Q: What does AM05 give for orthorhombic Ba2Hf4O12PbSn (Pmm2) (remark: doubtful: the cell and its end members may not have kept one structure)?
A: The enthalpy of mixing ΔH_mix from the Amm2 end members BaPbHf2O6 and BaSnHf2O6 is -0.926 meV per atom.